H-covered Si0.5Ge0.5(001)-2×1, strained to the lattice of Si (−2.0%), reaction H* + H* → H2(g) (recombinative desorption) at the two atoms of one dimer (Ge-H and Ge-H), 2.36 nm² cell | r2SCAN+rVV10 (remark: one random arrangement of the alloy; other bonds change too; the surface rearranged as it relaxed) | TS distance between the two H atoms that become bonded 1.06 Å | transition-state interatomic distance of the Ge–H bond broken in the reaction, smaller of two values 1.72 Å | R(Ge-H) in the transition-state geometry, longer of the two bonds broken 2.01 Å | lower bound on ν‡ (imaginary mode, absolute value) 1188 1/cm
hydrogen-passivated silicon (001) 2×1 surface at −1.5% strain parallel to the surface, reaction H* + H* → H2(g) (recombinative desorption; both atoms leave one Si atom) with both atoms from the first of two neighbouring top atoms that aren't dimerised (SiH-H and SiH-H), periodic surface cell, 2.29 nm² | r2SCAN+rVV10 | TS distance between the two H atoms that become bonded 0.76 Å | transition-state interatomic distance of the Si–H bond broken in the reaction, smaller of two values 2.31 Å | R(Si-H) in the transition-state geometry, longer of the two bonds broken 2.65 Å | lower bound on ν‡ (imaginary mode, absolute value) 165 1/cm
otherwise adsorbate-free Ge(001)-(2×1), reaction H* + H* → H2(g) (recombinative desorption) at the two atoms of one dimer (Ge-H and Ge-H), periodic surface cell, 2.56 nm² | r2SCAN+rVV10 (remark: other bonds change too; the surface rearranged as it relaxed) | TS distance between the two H atoms that become bonded 1.10 Å | transition-state interatomic distance of the Ge–H bond broken in the reaction, smaller of two values 1.69 Å | R(Ge-H) in the transition-state geometry, longer of the two bonds broken 1.96 Å | lower bound on ν‡ (imaginary mode, absolute value) 1165 1/cm
H-covered (000-1) surface of GaN, reaction H(g) + H* → H2(g) (abstraction by a radical) at a surface N atom, three out of four top-layer atoms carry H, 1.05 nm² simulation cell | r2SCAN+rVV10 | TS distance between the two H atoms that become bonded 0.87 Å | TS bond length of the N–H bond that is cleaved 1.37 Å | lower bound on ν‡ (imaginary mode, absolute value) 969 1/cm
4H-SiC(0001) with bilayer steps and an adsorbed H layer, reaction H* + H* → H2(g) (recombinative desorption) at an atom of a step's edge and a top atom bonded to it (C-H and Si-H), periodic surface cell, 2.62 nm² | r2SCAN+rVV10 | TS distance between the two H atoms that become bonded 0.93 Å | TS bond length of the C–H bond that is cleaved 1.76 Å | TS bond length of the Si–H bond that is cleaved 1.75 Å | lower bound on ν‡ (imaginary mode, absolute value) 989 1/cm
non-crystalline Si$_{3}$N$_{4}$ with 4.3 surface NH$_{2}$ and 4.3 surface NH per square nanometer, reaction N-H* + PH2(tBu) → N-PH(tBu)* + H2 (PH2(tBu) = (tert-butyl)phosphine), simulation cell cross-section 1.16 nm² | r2SCAN+rVV10 (remark: one patch of a glass that a learned potential made; the slab has a lower form) | H-H separation at the saddle point (bond formed in the reaction) 1.60 Å | d$_{TS}$(P–N) of the bond formed in the reaction 1.83 Å | d$_{TS}$(N–H) of the bond cleaved in the reaction 1.05 Å | d$_{TS}$(P–H) of the bond cleaved in the reaction 2.15 Å | lower limit on the imaginary-mode wavenumber at the TS 287 1/cm
amorphous SiO2 with 4.1 OH per nm², reaction O-H* + PH2(tBu) → O-PH(tBu)* + H2 (PH2(tBu) = (tert-butyl)phosphine), 1.45 nm² cell | r2SCAN+rVV10 (remark: one patch of a glass that a learned potential made; the slab has a lower form) | H-H separation at the saddle point (bond formed in the reaction) 1.06 Å | d$_{TS}$(P–O) of the bond formed in the reaction 2.00 Å | d$_{TS}$(O–H) of the bond cleaved in the reaction 1.17 Å | d$_{TS}$(P–H) of the bond cleaved in the reaction 1.74 Å | lower limit on the imaginary-mode wavenumber at the TS 1417 1/cm